First-principles data

Calculations on an O atom (neighbours Ga at 1.82 Å (which has 4 O), Ga at 1.84 Å (4 O), Zn at 2.05 Å (6 O); 2.88 Å from the defect) at an O vacancy (charge 0; the missing O was bonded to 2 Ga and 1 Zn; nearest metals Ga at 1.1 Å, Zn at 2.1 Å, Ga at 2.8 Å, Ga at 3.0 Å and Ga at 3.2 Å) in InGaZnO4 (amorphous) with LAK ΔSCF on r2SCAN geometries (remark: not checked against measurements; a learned potential made the glass) yield an O 1s XPS binding energy shift vs. the mean over O atoms in the defect-free film of 0.15 eV.